DFT results

AlN(0001), with NH2 on three in four of the top Al atoms and NH3 on the rest, carrying the product of Mo(MeCp)(CO)2(NO) → Mo(MeCp)(CO)(NO)* + CO, reaction Mo(MeCp)(CO)(NO)* + H2 → Mo(MeCp)(CO)(NO)(H2) (which leaves the surface), simulation cell cross-section 1.00 nm² by r2SCAN+rVV10 (remark: the polar slab has an unscreened field) -> d_TS(Mo–H) of the bond formed in the reaction 2.19 angstrom, d_TS(Mo–N) of the bond cleaved in the reaction 3.08 angstrom, lower bound on ν_imag of the transition state 138 cm^-1, ZPE correction to the transition-state energy, relative to the separated reactants 0.10 eV